Cd5ZnS2Se4 (Cm) / revM06 / calculated widest gap near the Fermi level: 3.362 eV / calculated gap between filled and empty levels: 3.362 eV
rhombohedral GaTe (R-3m, rhombohedral), freestanding sheet, 3-layer slab / r²SCAN / ionization potential: 4.95 eV [experimental value: GaTe (C2/m): ionisation energy = 4.95 eV]
Cr2TiHf2N5 (R-3m), neutral Hf-on-Ti antisite, 40-atom cell, from the pure elements / r²SCAN+rVV10 / formation energy: 0.26 eV
trigonal SbTeBr (P3m1, trigonal), freestanding sheet, 1-layer slab / LDA / calculated smallest direct gap: 1.730 eV
(11-20) trigonal Ni₃AuInBi surface (P3m1, trigonal), 4.4 Å slab / HSE06 / density of states within about 0.2 eV of the Fermi level: 0.525 states/eV per atom
InCuGa2O4 (C2/m), neutral In vacancy, 32-atom cell, from the pure elements / r²SCAN+SOC (remark: doubtful: it includes the strain energy of another functional's geometry) / formation energy: 0.37 eV
NiAs-type SnCu, Ga_Cu, substitution level 1/16 / PET-OMat-S (machine-learned potential) / substitution energy: 0.16 eV
tetragonal SrMg₈Ir₄ (I4/mmm, tetragonal), Mgᵢ[0], 52-site supercell / HSE06 / density of states within about 0.4 eV of the Fermi level: 0.410 states/eV per atom
tetragonal Fe₆Co (I4/mmm, tetragonal) / GGA-PBEsol / bulk modulus: 217 GPa
hexagonal CoNb₃S₆ (P6₃22, hexagonal) / HSE06 (remark: doubtful: a missing or small moment may come from starting with too little spin, or none) / density of states within about 0.4 eV of the Fermi level: 0.184 states/eV per atom
orthorhombic Ba₄Mg₃ZnGe₄ (Imm2, orthorhombic) / GGA-PBEsol / volume: 28.9 Å³/atom
triclinic Na₃Cu₃P₂Se₄S₄ (P1, triclinic) / PBEsol+D3 (remark: doubtful: it includes the strain energy of another functional's geometry) / formation energy: -0.52 eV/atom
orthorhombic Sr₂AgGa₄Ge₃ (C222, orthorhombic), Si_Ga (site 2 of 3), substitution level 1/12 / BEEF-vdW (remark: doubtful: it includes the strain energy of another functional's geometry) / substitution energy: 0.72 eV
tetragonal Ru₃IrNiAl₅ (P4mm, tetragonal), Pt_Ni, substitution level 1/4 / AM05 (remark: doubtful: it includes the strain energy of another functional's geometry) / substitution energy: -0.80 eV
tetragonal Ag₉Al₂Sn (P4/mmm, tetragonal), V_Ag[0] (site 3 of 4), 24-site supercell / PBEsol+D3(BJ) / density of states within about 0.4 eV of the Fermi level: 0.326 states/eV per atom
trigonal Nb₂MoCN₂ (P3m1, trigonal), V_Mo[0], 24-site supercell / r²SCAN+rVV10 / density of states within about 0.4 eV of the Fermi level: 0.364 states/eV per atom